Computed values

| Formula | Space group | Case | Theory | Remark | Energy gap E_g at the strain of maximum r2SCAN stress [eV] |
|---|---|---|---|---|---|
| HfO2 | Pca2_1, orthorhombic | polar orthorhombic structure, axes b < c < a, in tension along [010], other stresses relaxed | HSE06 on r2SCAN geometries | on a coarse k-mesh that may miss the band edges | 4.89 |